- La3Be2B4 (P-3m1), (10-11) surface: r2SCAN+rVV10 surface formation energy 0.56 J m-2
- Mg2HgTe3(110) surface (Cmc21): r2SCAN+rVV10 surface formation energy 0.33 J m-2
- MgScInS4(001) surface (P-4m2): r2SCAN+rVV10 surface formation energy 0.66 J m-2
- Ba2LaAlO5(211) surface (I4/mcm): DFT (r2SCAN) (remark: perhaps lowered by a distortion) surface formation energy 0.51 J m-2
- SrCaO2 (R-3m), (10-14) surface: DFT (r2SCAN) surface formation energy 0.67 J m-2
- La2BC(10-2) surface (P21/m): DFT (r2SCAN) surface formation energy 0.72 J m-2
- LiHg2InS4 (I-4), (102) surface: r2SCAN+rVV10 surface formation energy 0.52 J m-2
- Pd3Pb3Bi4(101) surface (P4/m): DFT (r2SCAN) surface formation energy 0.50 J m-2